First-principles data

## AgAsO₂ in P2₁, #4
r2SCAN meta-GGA results
volume: 16.4 Å³/atom

## As₂MgNi₄ in P4₂/mnm, #136
r2SCAN meta-GGA results
net magnetic moment: 0.00 μB/atom

## CaAuP in P63/mmc, (10-13) surface
r2SCAN meta-GGA results
work function: 2.81 eV

## Fe₂W in I4/mmm, #139, (001) facet
r2SCAN meta-GGA results
surface energy: 2.98 J/m2

## LaO₁₂Ti₆ in C2/m, #12, (10-1) facet
r2SCAN meta-GGA results
surface energy: 0.87 J/m2

## Mo₂TaTi₂ in R-3m, #166, species: F2, start: crystal
r2SCAN meta-GGA results
energy given off on taking up F2: 9.89 eV per molecule
mass that the first step takes up as F2: 7.1 %

## Bi2Zr2O7 in Fd-3m
HSE06 hybrid DFT results
net magnetic moment: 0.00 μB/atom

## CoSnY in Pnma, #62
r2SCAN meta-GGA results
magnetisation: 0.00 T
size of the spin polarisation at Fermi level: 0.00 %
lead of parallel spins over the best other order: -55 meV per magnetic atom